Simulation summary

Crystal	Space group	Case	Theory	Result
HfRuGa₅	P4/mmm, no. 123	-	PET-OMat-S (machine-learned potential)	Voigt–Reuss–Hill shear modulus 45.89 GPa; E_Hill 120.6 GPa; second-order elastic constant C11 174.4 GPa; second-order elastic constant C12 50.37 GPa; second-order elastic constant C13 89.01 GPa; second-order elastic constant C33 173.7 GPa
HfPb2	P4/nmm	on the lattice of HfSb2	HSE06 hybrid DFT	N(E) within ~0.2 eV of EF 0.523 states/eV per atom
La2PtNiB2N2	P-4m2	-	DFT (PBEsol)	theoretical Eg 0.00 eV
AgCu₂AsS₄	Pmn2₁, no. 31	-	HSE06 hybrid DFT	calculated density 4.584 g/cm^3; mean nearest-neighbour distance 2.268 Å; unit-cell parameter a 7.799 Å; length of lattice vector b 6.463 Å; c-axis length 6.297 Å; mean interatomic distance between arsenic and its 4 nearest neighbouring atoms 2.201 Å
tetragonal AgGaS₂	-	+2.4% uniaxial strain along [110], other dimensions held	r2SCAN meta-GGA	elastic strain energy 4.038 meV per atom; stress along the uniaxial loading direction (positive for tension) 2.456 GPa
TaGa₂	P4/mmm, no. 123	-	TPSS	N(E) within ~0.4 eV of EF 0.526 states/eV per atom
RbNaZnS2	C2/c	-	r2SCAN meta-GGA	atomic volume 25.4 A^3/atom
AgGaAl₅	P4/mmm, no. 123	-	MACE-MPA-0 (machine-learned potential)	formation energy from the elements 0.06 eV/atom